{"compound": "ordered Ta₀.₅Nb₀.₅As₁.₅P₀.₅", "space_group": "Cm", "method": "PBE", "average distance from Nb to its 9 nearest neighbors [Å]": 2.723, "average distance from Ta to its 9 nearest neighbors [Å]": 2.721}